LDA run on RuCoNi2Si8 in P2/m, biaxially strained by -1% in the (001) plane finished: average volume per atom = 12.9 A^3/atom